[DFT (PBE)] trigonal ordered ReSe₀.₅Te₁.₅ [P3m1, no. 156]: magnetic moment = 0.2 μB/atom
[DFT (PBEsol)] tetragonal OsK₂H₅Br [I4mm, no. 107] (remark: not the ground state): magnetic moment = 0.2 μB/atom
[PBE+U] cubic Ni₂CdO₄ [Fd-3m, no. 227], ferromagnetic order: magnetic moment = 0.3 μB/atom
[DFT (PBEsol)] L12 FePt₃ (remark: not the ground state): magnetic moment = 1.1 μB/atom [experiment: FePt3 (disordered, Fm-3m): saturation moment per atom = 1 μB (disordered by plastic deformation, 24.9 at.% Fe)]
[PBE+D3(BJ)] trigonal ReHf₃S₄Se₄ [P3m1, no. 156], under an applied pressure of 4 GPa: magnetic moment = 0.0 μB/atom
[r2SCAN meta-GGA] tetragonal Cr₄Cs₂O₉ [P4₂/m, no. 84]: magnetic moment = 0.5 μB/atom
[DFT (PBEsol)] infinite-layer CoCaO₂ [P4/mmm, no. 123], -2% uniaxial deformation along [100]: magnetic moment = 0.5 μB/atom
[DFT (PBEsol)] rhombohedral SmLa [R-3m, no. 166]: magnetic moment = 3.3 μB/atom